Simulation summary

Compound & Space group & System & Functional & Remark & Result & observed \\
\hline
monoclinic In$_2$Sc$_4$YN$_7$ & No. 12 & Lu atom occupying a Sc lattice site (Lu$_\text{Sc}$) (site 1 of 2), 25% Lu-doped & DFT (r2SCAN) & - & theoretical widest gap near the Fermi level 1.257 eV; theoretical gap between filled and empty levels 1.257 eV & - \\
trigonal TlSbTeO$_6$ & No. 149 & neutral O vacancy defect (Vac$_\text{O}$), supercell size: 27 atoms & DFT (PBEsol) & - & theoretical widest gap near the Fermi level 1.725 eV; theoretical gap between filled and empty levels 1.725 eV & - \\
cubic CdS & No. 216 & Mo atom occupying a Cd lattice site (Mo$_\text{Cd}$), 1 out of 16 & DD-RSH-CAM & - & theoretical widest gap near the Fermi level 2.002 eV; theoretical gap between filled and empty levels 0.589 eV & undoped CdS (sphalerite, F-43m): band gap 2.42 eV (298 K) \\
Hf2TiSiO8 & I-4m2 & Bi substituting for Ti, 1 in 4 & MS1 & - & theoretical widest gap near the Fermi level 2.503 eV; theoretical gap between filled and empty levels 0.897 eV & - \\
monoclinic Ge$_9$Si$_5$ & No. 8 & P atom occupying a Si lattice site (P$_\text{Si}$) (site 2 of 5), 1 out of 15 & DFT (r2SCAN) & - & theoretical widest gap near the Fermi level 0.682 eV; theoretical gap between filled and empty levels 0.000 eV & - \\
orthorhombic NiNa$_2$O$_2$ & No. 36 & - & mBJ & - & theoretical widest gap near the Fermi level 2.823 eV; theoretical gap between filled and empty levels 2.823 eV & - \\
AlOCl & - & neutral Cl vacancy defect (Vac$_\text{Cl}$) in a sheet, supercell size: 24 atoms & hybrid DFT (HSE06) & doubtful & theoretical widest gap near the Fermi level 2.285 eV & - \\
trigonal InPbCsCl$_6$ & No. 149 & - & GW (G₀W₀@r2SCAN) & - & theoretical widest gap near the Fermi level 6.161 eV; theoretical gap between filled and empty levels 6.161 eV & - \\
tetragonal Ga$_3$B$_4$P$_7$ & No. 119 & - & MS0 & - & theoretical widest gap near the Fermi level 1.071 eV; theoretical gap between filled and empty levels 1.071 eV & - \\
trigonal BaBr$_2$ & No. 157 & - & CAM-B3LYP & - & theoretical widest gap near the Fermi level 7.994 eV; theoretical gap between filled and empty levels 7.994 eV & - \\
rhombohedral AgMgCl$_3$ & No. 148 & neutral Cl vacancy defect (Vac$_\text{Cl}$), supercell size: 40 atoms & DFT (PBEsol) & - & theoretical widest gap near the Fermi level 1.544 eV; theoretical gap between filled and empty levels 0.187 eV & - \\
triclinic ordered In$_{0.25}$Ga$_{0.75}$Te$_{0.25}$Se$_{0.75}$ & No. 1 & - & HSE06+D3(BJ) & - & theoretical widest gap near the Fermi level 1.344 eV; theoretical gap between filled and empty levels 1.344 eV & - \\